First-principles data

When tetragonal Sr2Re2O9(2 0 1) (space group P4/nmm) is calculated with PBEsol, the surface energy is 0.37 J/m².
When CdAlSbSe (space group R3m) (temperature: 600, bands: hse06, carriers: holes, doping: 19) is calculated with phonons at Γ and the response to a field (r2SCAN+rVV10), the static permittivity, as AMSET was given it is 10.8 and the polar phonon's effective energy is 25 meV.
We ran r2SCAN on orthorhombic AlSiP3 (space group Pnma) and found that its energy of formation is -0.38 eV per atom.
We ran r2SCAN+rVV10 on LiCaAlN2 (space group P21/c) and found that its calculated least direct gap is 3.26 eV.
We ran r2SCAN+U on orthorhombic PtTiO4 (space group Cmmm) (temperature: 300) and found that its lattice thermal conductivity in its best direction at 300 K by the Boltzmann equation in r2SCAN+U is 44.97 W/(m K), its mean lattice thermal conductivity with one isotope of each element at 300 K by the Boltzmann equation in r2SCAN+U is 27.33 W/(m K), its share of the heat-carrying phonons' scattering that is by four-phonon collisions at 300 K by the Boltzmann equation in r2SCAN+U is 7.3 %, its free path beyond which half of the heat is carried at 300 K by the Boltzmann equation in r2SCAN+U is 52.5 nm, its lattice thermal conductivity along a at 300 K by the Boltzmann equation in r2SCAN+U is 18.70 W/(m K) and its lattice thermal conductivity along b at 300 K by the Boltzmann equation in r2SCAN+U is 17.67 W/(m K).
When half-Heusler ScPtBi (gap: HSE06, wavelength: 365, period: 100, width: 30, height: 150) is calculated with an index that was given by hand (remark: with an index that was given by hand), the wire-grid extinction ratio at 365 nm is 35.8 dB, the wire-grid transmittance at 365 nm is 64 %, the film's refractive index n at 365 nm is 3.12 and the film's extinction coefficient k at 365 nm is 2.50.
We ran r2SCAN+rVV10 on rhombohedral ScAlN2 (space group R-3m) and found that its energy of formation is -1.80 eV per atom.
As measured, BeH2 (phase not stated) has a formation enthalpy of -4.6 kcal/mol (298.15 K). We ran HSE06+D3 on orthorhombic BeH2 (space group Ibam) and found that its energy of formation is 0.02 eV per atom.